r2SCAN-D4/SMD//B3LYP-D4 gives H₃O⁺-assisted hydrolysis of Ge(OH)₃–OGe(OH)₃ (a cluster mimicking GeO₂) at the Ge–O bond in water (1 further explicit water, etchant at 1 mol/L, associative path) (remark: this method missed its lab check; with so few waters the separated reactants lie too high, so the etchant seems too reactive) a Gibbs free energy of the reactant complex relative to the separated reactants at 25 °C of 13.7 kJ mol⁻¹, a G(TS1) − G(separated reactants) for Ge–O formation at 25 °C of 30.5 kJ mol⁻¹, a relative Gibbs energy of intermediate 1 (adduct, 25 °C, separated reactants = 0) of 25.2 kJ mol⁻¹, a Gibbs free energy change from the isolated reactants to the second transition state (hydrogen transfer) at 25 °C of 40.8 kJ mol⁻¹, a Gibbs energy ΔG of the 2nd intermediate (addition complex) relative to the infinitely separated reactants at 25 °C of 36.5 kJ mol⁻¹ and a ΔG‡ for Ge-O cleavage with H transfer via TS3 measured from the separated reactants at 25 °C of 49.7 kJ mol⁻¹.

ωB97M-V/SMD//B3LYP-D4 predicts that Si–N bond cleavage by aqueous H₂F₃⁻ in the silicon nitride cluster model Si(NHSiH₃)₂(NH₂)-NH₂ (microsolvated by 3 extra waters, 1 mol/L etchant, associative route) (remark: this method missed its lab check) has a Gibbs free energy of the reactant complex relative to the separated reactants at 25 °C of -0.9 kJ mol⁻¹, a G(TS1) − G(separated reactants) for Si–F formation at 25 °C of 9.8 kJ mol⁻¹, a Gibbs free energy of the intermediate (adduct) relative to the separated reactants at 25 °C of -47.6 kJ mol⁻¹, a ΔG_TS2 relative to the free reactants (Si-N breaking, T = 25 °C) of -25.2 kJ mol⁻¹ and a product-complex free energy at 25 °C, referenced to the free reactants of -94.5 kJ mol⁻¹.